Calculated properties

[r2SCAN+rVV10] Cs4Pa3US12 (Im-3m), at 600 K: third-order anharmonic force in classically sampled thermal configurations as a percent of the harmonic force = 27, percentage of the inverse lifetime of heat-carrying phonons due to four-phonon collisions = 25
[r²SCAN] gadolinium scandium sulfide (GdScS3) (Pnma), at 300 K: third-order anharmonic force in classically sampled thermal configurations as a percent of the harmonic force = 17, percentage of the inverse lifetime of heat-carrying phonons due to four-phonon collisions = 16, percentage contribution of tunneling to thermal conductivity = 14
[r²SCAN] rubidium gadolinium copper sulfide (RbGd2CuS4) (Cmcm), at 300 K: third-order anharmonic force in classically sampled thermal configurations as a percent of the harmonic force = 20, percentage of the inverse lifetime of heat-carrying phonons due to four-phonon collisions = 12, percentage contribution of tunneling to thermal conductivity = 5
[r2SCAN+rVV10] ordered InSb0.25As0.75 (P-43m), at 600 K: third-order anharmonic force in classically sampled thermal configurations as a percent of the harmonic force = 26, percentage of the inverse lifetime of heat-carrying phonons due to four-phonon collisions = 31, percentage contribution of tunneling to thermal conductivity = 3
[r²SCAN] calcium rhodium oxide (Ca4RhO6) (R-3c), at 600 K: third-order anharmonic force in classically sampled thermal configurations as a percent of the harmonic force = 20, percentage of the inverse lifetime of heat-carrying phonons due to four-phonon collisions = 15, percentage contribution of tunneling to thermal conductivity = 27
[r²SCAN] Co7Mo6 mu phase, at 300 K: third-order anharmonic force in classically sampled thermal configurations as a percent of the harmonic force = 12, percentage of the inverse lifetime of heat-carrying phonons due to four-phonon collisions = 6, percentage contribution of tunneling to thermal conductivity = 2
[r²SCAN] Ag2CdGeS4 (Pna21), at 300 K: third-order anharmonic force in classically sampled thermal configurations as a percent of the harmonic force = 23, percentage of the inverse lifetime of heat-carrying phonons due to four-phonon collisions = 26, percentage contribution of tunneling to thermal conductivity = 33
[r²SCAN] bismuth copper oxide (BiCuO3) (P2_1/c), at 600 K: third-order anharmonic force in classically sampled thermal configurations as a percent of the harmonic force = 22, percentage of the inverse lifetime of heat-carrying phonons due to four-phonon collisions = 14, percentage contribution of tunneling to thermal conductivity = 21
[r2SCAN+rVV10] BaCaMgAsP (Cmc21), at 600 K: third-order anharmonic force in classically sampled thermal configurations as a percent of the harmonic force = 25, percentage of the inverse lifetime of heat-carrying phonons due to four-phonon collisions = 10, percentage contribution of tunneling to thermal conductivity = 11
[r2SCAN+rVV10] B2S2O9 (C2), at 600 K: third-order anharmonic force in classically sampled thermal configurations as a percent of the harmonic force = 18, percentage of the inverse lifetime of heat-carrying phonons due to four-phonon collisions = 21, percentage contribution of tunneling to thermal conductivity = 9
[r2SCAN+rVV10] Ga2Mg2S3Te2 (P-3m1), at 300 K: third-order anharmonic force in classically sampled thermal configurations as a percent of the harmonic force = 20, percentage of the inverse lifetime of heat-carrying phonons due to four-phonon collisions = 9, percentage contribution of tunneling to thermal conductivity = 5
[r2SCAN+rVV10] GaSe2 (P-1), at 300 K: third-order anharmonic force in classically sampled thermal configurations as a percent of the harmonic force = 19, percentage of the inverse lifetime of heat-carrying phonons due to four-phonon collisions = 15, percentage contribution of tunneling to thermal conductivity = 1